When a surface O atom (bonded to H and Ga, and to Mg of the adsorbate; 0.2 Å below the adsorbate-free surface's top heavy atom; one of 2 alike) beside the adsorbed product of the step O-H* + MgCp2 → O-Mg(C5H5)* + CpH on hydroxylated β-Ga<sub>2</sub>O<sub>3</sub>(010) surface with 5.8 terminal and 5.8 bridging OH groups per nm² (coverage = 0.73/nm2) is calculated with r2SCAN ΔSCF on r2SCAN+rVV10 geometries (remark: its lab check passed, but had no case like this; the product may have lower forms), the O 1s BE (vs. E<sub>vac</sub> of the adsorbate-free surface, one-point calibration to experiment) is 537.06 eV, the binding energy offset of the oxygen 1s photoemission peak from the substrate's own peak is 1.32 eV, the initial-state contribution to the O 1s core-level shift relative to the substrate peak is 0.23 eV and the relaxation contribution to the O 1s chemical shift with respect to the substrate peak is 1.09 eV.